[RPBE] MnFe3 [P4/mmm], -2% biaxial strain in the (110) plane: near-Fermi-level density of states (DOS, window half-width ≈ 0.2 eV) = 1.082 states/eV per atom, average electron speed at the Fermi level = 2.717 10⁵ m/s, spin polarization around the Fermi energy = 47.51 %, max. atomic spin moment m_s = 2.184 μB, E_strain = 6.183 meV per atom, average in-plane stress (tensile positive) = -4.412 GPa
[PBE+D3(BJ)] CaK2H2I2 [P4/mmm, no. 123] (remark: without LO-TO splitting): ω_max(Γ) = 957 cm⁻¹